When the recoil ejection of GeBr from the surface of clean Ge(100)-p(2×2) (buckled dimers) + 0.8 HBr/nm² (kick along the outward normal to the group GeBr as a whole, which has 3 Ge-Ge bonds to the surface and whose Ge lies 2.23 Å below the highest atom, 1.28 nm² cell at 0 K) is calculated with r²SCAN+rVV10 on r²SCAN geometries (remark: the same calculation in r2SCAN missed its lab check on differences between elements' cohesive energies), the ΔE for removal of neutral GeBr to infinity (all atoms frozen) is 5.26 eV.
We ran RPBE on r²SCAN geometries on the recoil ejection of HfCl3 from the surface of initially bare amorphous HfO2, then modified (O replaced by 2 Cl: 5.0 per nm²) (kick along the outward normal to the group HfCl3 as a whole, which has 1 Hf-O and 2 Hf-Cl bonds to the surface and whose Hf lies 1.94 Å below the highest atom, 1.19 nm² cell at 0 K) (remark: not checked against measurements; a learned potential made the glass) and found that its ΔE for removal of neutral HfCl3 to infinity (all atoms frozen) is 5.38 eV.
We ran RPBE on r²SCAN geometries on the recoil ejection of H from the surface of initially clean asymmetric-dimer Si(100)-p(2×2) with H added to a coverage of 13.5 × 10¹⁴ atoms/cm² (kick along the outward normal to the H atom, which has 1 H-Si bond to the surface and is outermost, 1.18 nm² cell at 0 K) (remark: the same calculation in r2SCAN missed its lab check on differences between elements' cohesive energies) and found that its unrelaxed removal energy of neutral H (all atoms fixed) is 3.69 eV.
When the recoil ejection of InCl from the surface of rearranged form of amorphous InGaZnO4 with OH, then modified (added HCl: 0.9 per nm²) (kick along the outward normal to the group InCl as a whole, which has 5 In-O bonds to the surface and whose In lies 1.94 Å below the highest atom, 1.16 nm² cell at 0 K) is calculated with PBEsol on r²SCAN geometries (remark: not checked against measurements; a learned potential made the glass), the ΔE for removal of neutral InCl to infinity (all atoms frozen) is 7.74 eV.
We ran r²SCAN+rVV10 on r²SCAN geometries on the recoil ejection of H2O from the surface of amorphous SiO2 bearing OH, reconstructed and then loaded with 1.4 HCl per square nanometre (kick along the outward normal to the group H2O as a whole, which has no covalent bonds to the surface and whose O lies 2.30 Å below the highest atom, 1.45 nm² cell at 0 K) (remark: not checked against measurements; a learned potential made the glass) and found that its ΔE for removal of neutral H2O to infinity (all atoms frozen) is 1.13 eV.